Calculations on ordered AlTa0.5Nb0.5O4 (space group Cm, No. 8) (ε_[100] = +3%, uniaxial) with PBEsol yield a maximum distance from O to its first-shell neighbors of 2.000 Å and an average lateral strain of -0.911 %.
With PBEsol, we obtain for monoclinic HfO2 (space group P2_1/c, No. 14) (at a pressure of 12 GPa) a maximum distance from O to its first-shell neighbors of 2.159 Å and a relative change in volume ΔV/V0 of -6.614 %.